DFT-HSE06 run on HfZr2Ga2 (P4/mbm), (100) surface, 3.6 Å film finished: electron work function = 3.76 eV